At the r²SCAN on r²SCAN+rVV10 geometries level, a surface O atom (bonded to H and Si, and to Sn of the adsorbate; 0.1 Å above the adsorbate-free surface's top heavy atom) beside intact adsorbed Sn(OMe)4 on α-cristobalite SiO2(101) with 4.9 single silanols per nm² (coverage 0.61 per nm²) shows a ground-state partial charge on O from Bader analysis of -1.45 e and a Bader charge of O with the core hole (hole charge included) of -0.87 e.